Calculated properties

HSE06 gives a vacant N site next to a vacant B site in c-boron nitride (charge -1, spin 1/2, about Cs symmetry, nucleus: B with 4 N at 1.47 to 1.59 Å, 3.05 Å from the atom with the most spin, mean of 2 alike) (remark: in a test radical the isotropic part was over 25% off the all-electron value) an a_iso(¹¹B) of -3.69 MHz and a dipolar hyperfine coupling T of ¹¹B (A∥ = a_iso + 2T) of 0.76 MHz.